Computed values

Compound & Space group & Theory & Remark & Total (electronic + ionic) dielectric constant \\
\hline
CoIn$_2$Na$_3$O$_6$ & #12 & DFT (PBEsol) & doubtful & 11.5 \\
Ga$_3$AlP$_4$ & #215 & DFT (PBE) & - & 12.2 \\
Ga$_4$Al$_2$P$_3$As$_3$ & #1 & DFT (PBEsol) & - & 12.9 \\
YScInN3 & I4mm & DFT (PBE) & doubtful & 108.5 \\